Computed values

amorphous InGaZnO4 of low density (4.75 g/cm³), In atom (bonded to 4 O; 3.98 Å from the defect) at interstitial H (charge +1; as a hydroxyl; nearest metals Zn at 2.4 Å, Ga at 2.5 Å, Zn at 2.7 Å, Zn at 3.3 Å and Zn at 3.3 Å)
functional: LAK on r2SCAN geometries
remark: such values missed their lab check, which had only other elements; a learned potential made the glass; includes a lasting rearrangement of the glass
¹¹⁵In quadrupolar coupling constant C_Q: -90 MHz